Computed values

[r2SCAN meta-GGA] Cu2SnIn in P-3m1, trigonal, P-3m1 ordered phase, 50% dissimilar pairs: N(E) within ~0.4 eV of EF = 0.325 states/eV per atom
[DFT-LDA] Ta5S8 in C2/m: N(E) within ~0.4 eV of EF = 0.366 states/eV per atom
[BLYP] Pd5Co in P-62m, hexagonal, FM configuration: N(E) within ~0.4 eV of EF = 1.516 states/eV per atom, spin polarisation of the electronic states near the Fermi level = -56.57 %, maximum site-projected spin moment = 2.238 Bohr magnetons
[DFT-LDA] VOCl2 in C2/m: N(E) within ~0.4 eV of EF = 0.422 states/eV per atom, spin polarisation of the electronic states near the Fermi level = 90.90 %, maximum site-projected spin moment = 1.019 Bohr magnetons
[HSE06 hybrid DFT] Al4Pt5PdSr2 in Cmmm, orthorhombic (remark: doubtful): N(E) within ~0.4 eV of EF = 0.199 states/eV per atom
[DFT (PBEsol)] FeMnRb2C6N6 in Fm-3m, cubic, under uniaxial strain of -1% in the [111] direction: N(E) within ~0.4 eV of EF = 0.265 states/eV per atom, spin polarisation of the electronic states near the Fermi level = -91.10 %, maximum site-projected spin moment = 0.801 Bohr magnetons, ΔE vs. the undeformed cell = 0.059 meV atom⁻¹, axial stress under uniaxial loading (tensile positive) = -0.126 GPa
[GFN1-xTB (tight binding)] Ge5Si10C in P3m1, +2% biaxial strain in the (0001) plane, other dimensions held: N(E) within ~0.4 eV of EF = 0.165 states/eV per atom, ΔE vs. the undeformed cell = 11.28 meV atom⁻¹, average in-plane normal stress (+ tensile, − compressive) = 3.931 GPa
[DFT-LDA] AgW3O8 in C2/m, monoclinic: N(E) within ~0.4 eV of EF = 0.310 states/eV per atom
[r²SCAN+rVV10] PtSn2Nb2S10 in P-3m1, at 4 GPa: N(E) within ~0.4 eV of EF = 0.249 states/eV per atom
[r2SCAN meta-GGA] Cd3Sn2CaO6 in P4mm, tetragonal: N(E) within ~0.4 eV of EF = 0.123 states/eV per atom
[GAM] ZnLi3Ni8Ge4 in I4/mmm, tetragonal (remark: doubtful: it relaxed to a cell whose proportions differ from the given one's by over 8%): N(E) within ~0.4 eV of EF = 0.524 states/eV per atom
[DFT (PBEsol)] TaTiNbMo3 in P21/m: N(E) within ~0.4 eV of EF = 0.940 states/eV per atom, E − E(P2/m ordering) = -3.235 meV atom⁻¹
[PBEsol+D3(BJ)] C18H12CuS12 in P-1, +1.5% biaxial strain in the (010) plane, other dimensions held: N(E) within ~0.4 eV of EF = 0.145 states/eV per atom
[DFT (PBEsol)] Ni2Pd2Co4Fe11Mn in I4mm, tetragonal, constrained to the MnFe11Pt4Pd2Ni2 lattice: N(E) within ~0.4 eV of EF = 1.018 states/eV per atom, spin polarisation of the electronic states near the Fermi level = -36.34 %, maximum site-projected spin moment = 2.956 Bohr magnetons
[r2SCAN meta-GGA] NbZr2ScC4 in P2/m, monoclinic: N(E) within ~0.4 eV of EF = 0.157 states/eV per atom
[WC] Al7Co2Nb2Ta in Cm, monoclinic, under uniaxial strain of +1.5% in the [010] direction: N(E) within ~0.4 eV of EF = 0.671 states/eV per atom